DD-PBE0 on HSE06 geometries gives interstitial N in 3C-SiC [F-43m] (3C polytype, charge +2, spin 1/2, about C2v symmetry, nucleus: Si with 4 C at 1.84 to 1.89 Å, 2.65 Å from the atom with the most spin, mean of 2 alike) (remark: the isotropic part lacks core polarization) an isotropic ²⁹Si hyperfine coupling a of -43.4 MHz and an axial ²⁹Si hyperfine coupling b (A∥ = a + 2b) of -14.1 MHz.